Computed values

B-Nb2O5 [C2/c], gadolinium atom occupying a niobium lattice site (Gd_Nb), 1/8 substitution by HLE17 => total spin magnetic moment of the cell 9 Bohr magnetons, maximum site-projected spin moment 6.651 Bohr magnetons
1T-HfTe2, iron atom occupying a hafnium lattice site (Fe_Hf), 1/9 substitution by HSE03 => total spin magnetic moment of the cell 5.103 Bohr magnetons, maximum site-projected spin moment 3.825 Bohr magnetons
MoTe2, aluminum atom occupying a molybdenum lattice site (Al_Mo) in a sheet, x_Al = 25% by LAK (remark: doubtful: the cell isn't fully relaxed) => total spin magnetic moment of the cell 2.75 Bohr magnetons, maximum site-projected spin moment 0.975 Bohr magnetons
A-site-ordered perovskite AgCu3V4O12, neutral vacancy on the oxygen sublattice (v_O), 40-site supercell by HSE => total spin magnetic moment of the cell 2 Bohr magnetons, maximum site-projected spin moment 0.856 Bohr magnetons
orthorhombic perovskite SrZrO3 [Pnma], bismuth atom occupying a zirconium lattice site (Bi_Zr), 1/8 substitution by r²SCAN (remark: doubtful: the moment doesn't fit the electron count, so bands are partly filled on this k-mesh) => total spin magnetic moment of the cell 0.778 Bohr magnetons, maximum site-projected spin moment 0.135 Bohr magnetons
CdGeP2 chalcopyrite, cobalt atom occupying a cadmium lattice site (Co_Cd), 1/10 substitution by r²SCAN => total spin magnetic moment of the cell 3 Bohr magnetons, maximum site-projected spin moment 2.171 Bohr magnetons
CaYCuSTe2 [Cmcm], Bi substituting for Te, 1 in 12 by GGA-PBEsol (remark: doubtful) => total spin magnetic moment of the cell 0.064 Bohr magnetons, maximum site-projected spin moment 0.012 Bohr magnetons
Cd5S4Se [Cm], neutral vacancy on the cadmium sublattice (V_Cd) (site 4 of 5), 30-site supercell by r²SCAN (remark: doubtful: the moment doesn't fit the electron count, so bands are partly filled on this k-mesh) => total spin magnetic moment of the cell 1.739 Bohr magnetons, maximum site-projected spin moment 0.226 Bohr magnetons
KNbO3 [Amm2], N substituting for O (5-fold site), 1 in 24 by AM05 => total spin magnetic moment of the cell 1.001 Bohr magnetons, maximum site-projected spin moment 0.473 Bohr magnetons
BaPbHf2O6 [Amm2], Ga substituting for Pb, 1 in 4 by r²SCAN => total spin magnetic moment of the cell 1 Bohr magnetons, maximum site-projected spin moment 0.221 Bohr magnetons
TiMnO4 [Cccm], neutral vacancy on the oxygen sublattice (V_O) (next to 1 Mn and 2 Ti), 36-site supercell by r2SCAN+rVV10 => total spin magnetic moment of the cell 18 Bohr magnetons, maximum site-projected spin moment 3.198 Bohr magnetons
CaCu3Sn4O12 [Im-3], sulfur atom occupying an oxygen lattice site (S_O), 1/24 substitution by LDA+U => total spin magnetic moment of the cell 6 Bohr magnetons, maximum site-projected spin moment 0.636 Bohr magnetons
GeSi5 [R3], neutral vacancy on the germanium sublattice (V_Ge) (site 2 of 2), 48-site supercell by r²SCAN (remark: doubtful) => total spin magnetic moment of the cell 0.248 Bohr magnetons, maximum site-projected spin moment 0.020 Bohr magnetons
Rb2Li2ZrTe4 [C2], neutral Li-on-Zr antisite, 36-atom cell by SOGGA (remark: doubtful: the moment doesn't fit the electron count, so bands are partly filled on this k-mesh) => total spin magnetic moment of the cell 0.751 Bohr magnetons, maximum site-projected spin moment 0.104 Bohr magnetons
GeAs2Te4 [R-3m], iron atom occupying a germanium lattice site (Fe_Ge), x_Fe = 14.3% by LDA => total spin magnetic moment of the cell 4 Bohr magnetons, maximum site-projected spin moment 3.028 Bohr magnetons
CsBiO2 [C2/c], neutral vacancy on the bismuth sublattice (V_Bi), 32-site supercell by r²SCAN => total spin magnetic moment of the cell 1 Bohr magnetons, maximum site-projected spin moment 0.283 Bohr magnetons
ScGaO3 [C2/c], hydrogen atom occupying an oxygen lattice site (H_O) (next to 1 Ga and 2 Sc), 1/24 substitution by r²SCAN => total spin magnetic moment of the cell 1 Bohr magnetons, maximum site-projected spin moment 0.136 Bohr magnetons
Ga7P2As3Sb2 [P1], neutral vacancy on the arsenic sublattice (V_As) (site 3 of 3), 28-site supercell by HSE (remark: doubtful) => total spin magnetic moment of the cell 0.000 Bohr magnetons, maximum site-projected spin moment 0.000 Bohr magnetons
Bi4Ge3O12 [I-43d], magnesium atom occupying a germanium lattice site (Mg_Ge), 1/6 substitution by r2SCAN+D3(BJ)-ATM => total spin magnetic moment of the cell 2 Bohr magnetons, maximum site-projected spin moment 0.145 Bohr magnetons
NaLiBa2H6 [P4/mmm], calcium atom occupying a sodium lattice site (Ca_Na), 1/4 substitution by GGA-PBEsol (remark: doubtful) => total spin magnetic moment of the cell 0.184 Bohr magnetons, maximum site-projected spin moment 0.011 Bohr magnetons
laurionite-type HPbOI, antimony atom occupying a lead lattice site (Sb_Pb), x_Sb = 12.5% by optB88-vdW => total spin magnetic moment of the cell 0.997 Bohr magnetons, maximum site-projected spin moment 0.324 Bohr magnetons
Fr2NiO2 [I4/mmm], fluorine atom occupying an oxygen lattice site (F_O), 1/10 substitution by GGA-PBEsol => total spin magnetic moment of the cell 9 Bohr magnetons, maximum site-projected spin moment 1.180 Bohr magnetons
SiGe [P63mc], neutral vacancy on the silicon sublattice (V_Si) (site 1 of 3), 36-site supercell by r²SCAN (remark: doubtful: the moment doesn't fit the electron count, so bands are partly filled on this k-mesh) => total spin magnetic moment of the cell 1.087 Bohr magnetons, maximum site-projected spin moment 0.250 Bohr magnetons
rock salt ZnO [Fm-3m], niobium atom occupying a zinc lattice site (Nb_Zn), 1/16 substitution by r²SCAN (remark: doubtful: the moment doesn't fit the electron count, so bands are partly filled on this k-mesh) => total spin magnetic moment of the cell 2.038 Bohr magnetons, maximum site-projected spin moment 1.372 Bohr magnetons